CaZrAsPO8 (Cm) by BEEF-vdW => CBM effective mass 1.23 m0